Calculated properties

formula; symmetry; system; functional; result; observed
MgMn3Zn4O8; Cm; -; PBE+U; atomic volume 13.0 Å^3/atom; -
Mn3AlSi; Pm-3m; 10 GPa; r2SCAN; net magnetic moment μ 1.88 μB/atom; -
MoRu4; P-6m2; -; PET-OMat-S (machine-learned potential); atomic volume 14.2 Å^3/atom; -
BaSrZrSnO6; F-43m; -; LAK; formation enthalpy -3.12 eV/atom; -
ZrO2; Pca21; -; PBE; formation enthalpy -3.43 eV/atom; ZrO2 (phase not stated): formation enthalpy = -1097 kJ/mol, or -3.79 eV/atom (298 K)
ordered Cu3Al0.5Ga0.5; Pmm2; -; r2SCAN+D3(BJ); electronic density of states near the Fermi level (within about 0.2 eV) 0.305 states/eV per atom; -
Sc2GaAlO6; P-6m2; uniaxial [1-100] strain of -2.25%, laterally clamped; B3LYP; calculated band-gap energy 5.51 eV; -
YGa2N3; P-3m1; -; PBE; "elastic tensor component C33 369.2 GPa; elastic tensor component C44 73.60 GPa; Poisson's ratio (Hill) 0.321; longitudinal sound velocity vl (polycrystalline) 6.439 km s⁻¹; transverse acoustic velocity vT in polycrystalline form 3.305 km s⁻¹; elastic-constant Debye temperature TD 489.4 K"; -
SiC7; P-43m; +2.4% (001) biaxial strain; PET-OMat-S (machine-learned potential); lowest optical phonon frequency at Γ (imaginary shown as negative) 526.9 cm-1; -
Pb2Sn3C5; C2; -; MACE-MPA-0 (machine-learned potential); K0 81 GPa; -
ordered Zr0.5Ti0.5Si; Pmn21; 5 GPa; PBE; electronic density of states near the Fermi level (within about 0.2 eV) 0.298 states/eV per atom; -
ScHfFe4; F-43m; -; PBEsol; "theoretical density 9.103 g/cc; ⟨dNN⟩ 2.573 Å; cell parameter a 6.883 Å; average nearest-neighbor distance at the 6-coordinate Fe site 2.433 Å"; -